First-principles data

Compound & Case & Functional & Remark & Peak force opposing the fragment's departure [eV/Å] & Height gained by the departing fragment at the maximum pull-back force [Å] \\
\hline
surface of amorphous HfO$_2$, initially bare, with 5.0 HCl per nm² added & recoil ejection of HfCl3 from the surface, kick along the outward normal to the group HfCl3 as a whole with ligands that it shared with its neighbours, which has 3 Hf-O and 2 Cl-Hf bonds to the surface and whose Hf lies 2.27 Å below the highest atom, 1.19 nm² cell at 0 K, one trajectory after a recoil of 11.77 eV, the departing fragment being the kicked atoms with any ligands that hung on them, less any that have broken away & r2SCAN molecular dynamics & may be off, as the trajectory didn't conserve energy well; a learned potential made the glass & 6.26 & 0.75 \\